Computed values

- CoCrP2 (P21/m), (010) surface, 6.1 Å film: LDA theoretical band-gap energy 0.00 eV
- tetragonal ZnZrHfMg(110) surface (P4mm, tetragonal), film 4.4 angstroms in thickness: EV93 theoretical band-gap energy 0.00 eV